First-principles data

amorphous Ta50C25N25 with one Ta atom replaced by B, mean over sites | PBEsol on r2SCAN geometries (remark: not checked against measurements; a learned potential made the glass; sites were chosen for an easy hop of the host's atom) | jump barrier into an adjacent tantalum vacancy 0.80 eV
amorphous TaB2 with one Ta atom replaced by La, mean over sites | PBEsol on r2SCAN geometries (remark: not checked against measurements; a learned potential made the glass; other atoms move most in some hops; only 2 sites gave a value; sites were chosen for an easy hop of the host's atom) | jump barrier into an adjacent tantalum vacancy 1.07 eV
Ga on Ta's site in amorphous TaC, mean over sites | RPBE on r2SCAN geometries (remark: not checked against measurements; a learned potential made the glass; some hops end in hardly any well; other atoms move most in some hops; some hops don't start from their lowest state; sites were chosen for an easy hop of the host's atom) | jump barrier into an adjacent tantalum vacancy 0.37 eV